| Formula | System | Method | Remark | Fraction of the 2DHG in layer 1 from the bottom at sheet density ps = 3×10¹³ cm⁻² | Fraction of the 2DHG in layer 2 from the bottom at sheet density ps = 3×10¹³ cm⁻² | Fraction of the 2DHG in layer 3 from the bottom at sheet density ps = 3×10¹³ cm⁻² | Fraction of the 2DHG in layer 1 from the bottom at sheet density ps = 1×10¹³ cm⁻² | Fraction of the 2DHG in layer 2 from the bottom at sheet density ps = 1×10¹³ cm⁻² | Fraction of the 2DHG in layer 3 from the bottom at sheet density ps = 1×10¹³ cm⁻² |
|---|---|---|---|---|---|---|---|---|---|
| 3-layer stack of BN in Ab Bc Ab stacking | registry given bottom first, anions in caps, symmetric dual-gate FET doping, electronic T = 300 K, frozen ions | rev-vdW-DF2 | not checked against measurements | 0.47 | 0.07 | 0.47 | 0.46 | 0.07 | 0.46 |